First-principles data

[rev-vdW-DF2] HCHO* → HCO* + H* on Ru(0001) precovered with 1.3 dmbd nm⁻², 1.59 nm² cell, dmbd: 2,3-dimethylbutadiene: C-H distance in the transition state (breaking bond) = 1.51 Å, magnitude of the transition state's imaginary frequency (rigid slab) = 682 cm-1, net Bader charge on the adsorbate in the transition state = -0.65 e, zero-point correction to the forward barrier = -0.15 eV
[rev-vdW-DF2] the reaction (CH3)2NNH2* → CH3N(CH2)NH2* + H* on Ir(111) precovered with 7.8 Cl per nm², 1.03 nm² cell (remark: the search may have missed a lower arrangement of the layer): C-H distance in the transition state (breaking bond) = 1.43 Å, magnitude of the transition state's imaginary frequency (rigid slab) = 684 cm-1, net Bader charge on the adsorbate in the transition state = 0.44 e, zero-point correction to the forward barrier = -0.14 eV
[rev-vdW-DF2] reaction Pt(cod)* → Pt(cyclo[CH₂CH₂CHCHCH₂CHCHCH])* + H* on Pt(111), cod: 1,5-cyclooctadiene: C-H distance in the transition state (breaking bond) = 1.60 Å, magnitude of the transition state's imaginary frequency (rigid slab) = 549 cm-1, net Bader charge on the adsorbate in the transition state = 0.49 e, zero-point correction to the forward barrier = -0.22 eV
[rev-vdW-DF2] loss of one H atom from adsorbed CH₃OH to the Mo(321) surface, leaving CH₂OH* and H*, at a (CH₃)₃CN precoverage of 3.0 per nm², slab cell with a surface area of 1.67 nm² (remark: the layer has a lower arrangement that the search missed; the layer rearranges into a higher form than its reference, and a lower one may exist; the search may have missed a lower arrangement of the layer): C-H distance in the transition state (breaking bond) = 1.50 Å, magnitude of the transition state's imaginary frequency (rigid slab) = 1094 cm-1, net Bader charge on the adsorbate in the transition state = -0.42 e, zero-point correction to the forward barrier = -0.19 eV
[rev-vdW-DF2] reaction Ru(chd)(CO)3* → Ru(cyclo[CH2CHCHCHCHCH])(CO)3* + H* on Al/Ru-terminated RuAl(110), chd: 1,3-cyclohexadiene (remark: the barrier may be far too high, as the path may not begin at the reactant's lowest pose): C-H distance in the transition state (breaking bond) = 1.66 Å, magnitude of the transition state's imaginary frequency (rigid slab) = 553 cm-1, net Bader charge on the adsorbate in the transition state = -1.53 e, zero-point correction to the forward barrier = -0.25 eV
[rev-vdW-DF2] reaction of adsorbed cyclo[CCCH₂CHCHCHCHCH] with adsorbed O to adsorbed cyclo[CCCH₂CHCCHCHCH] and OH on Rh(100): C-H distance in the transition state (breaking bond) = 1.45 Å, H-O distance in the transition state (forming bond) = 1.25 Å, magnitude of the transition state's imaginary frequency (rigid slab) = 1628 cm-1, net Bader charge on the adsorbate in the transition state = -1.12 e, zero-point correction to the forward barrier = -0.15 eV
[rev-vdW-DF2] reaction Pt(CH3)3(Cp)* → Pt(cyclo[CCHCHCHCH])(CH3)3* + H* on Si-terminated PtSi(011) (axes b < a < c) precovered with 3.8 CH3 per nm², slab cell with a surface area of 1.58 nm²: C-H distance in the transition state (breaking bond) = 1.65 Å, magnitude of the transition state's imaginary frequency (rigid slab) = 1171 cm-1, net Bader charge on the adsorbate in the transition state = -0.95 e, zero-point correction to the forward barrier = -0.24 eV